Simulation summary

| Compound | Space group | System | Functional | Remark | Result |
|---|---|---|---|---|---|
| NiSi2 | Fm-3m | Ag substituting for Si, 1 in 16 | DFT (PBEsol) | - | density of states within about 0.4 eV of the Fermi energy 0.249 states/eV per atom |
| MgCu2In | Fm-3m, No. 225 | (110)-oriented surface, 11.1 Å slab | hybrid DFT (HSE06) | doubtful: it includes the strain energy of another functional's geometry | surface energy 0.93 J m⁻² |
| SrIrGaO6 | P312, No. 149 | (11-20)-oriented surface, 5.1 Å slab | DFT (LDA) | - | CBM depth below vacuum 5.41 eV |
| ordered InP0.6As0.2Sb0.2 | Cm, No. 8 | neutral In vacancy (next to 2 As, 1 P and 1 Sb), 30 atoms per supercell | DFT (PBEsol) | - | calculated E_gap (HOMO-LUMO) 0.000 eV |
| ordered FeGa0.5Al0.5 | Fm-3m, No. 225 | neutral Al on the Ga site, 32 atoms per supercell | DFT (r2SCAN) | - | density of states within about 0.4 eV of the Fermi energy 0.933 states/eV per atom; near-EF spin polarization -65.21 %; total spin moment per cell 34.37 μ_B; maximum atom-resolved spin moment 2.435 μ_B |
| ordered Hg0.5Zn0.5O | I-42d, No. 122 | - | PET-OMAD-S (machine-learned potential) | - | volume 14.2 A^3/atom |
| Mg2AgF5 | Cmcm, No. 63 | - | DFT (r2SCAN) | - | lattice parameter along the a axis 3.897 Å; length of lattice vector b 10.14 Å; length of lattice vector c 10.01 Å |
| Zr2MoGe2 | P4/mbm, No. 127 | - | hybrid DFT (HSE06) | - | density of states within about 0.4 eV of the Fermi energy 0.267 states/eV per atom |
| Mo2CSi | P-6m2, No. 187 | (11-20)-oriented surface, 8.9 Å slab | r²SCAN+SOC | - | vacuum work function 4.23 eV |
| ZrSnSe4 | Pmn2_1, No. 31 | two-dimensional crystal, 1-layer | DFT (r2SCAN) | - | density of states within about 0.2 eV of the Fermi energy 0.147 states/eV per atom |
| Pd2In | Pnma, No. 62 | (010)-oriented surface, 4.2 Å slab | DFT (r2SCAN) | doubtful: the cells may differ in a second way, such as a distortion that only some of them made, so their differences needn't come from the stated change | density of states within about 0.2 eV of the Fermi energy 0.445 states/eV per atom |
| ordered Mg0.25Cd0.5Hg0.25Te | Pm, No. 6 | neutral Te vacancy (next to 1 Cd, 1 Hg and 2 Mg), 32 atoms per supercell | DFT (r2SCAN) | - | calculated widest DOS gap near the Fermi level EF 1.263 eV; calculated E_gap (HOMO-LUMO) 1.263 eV |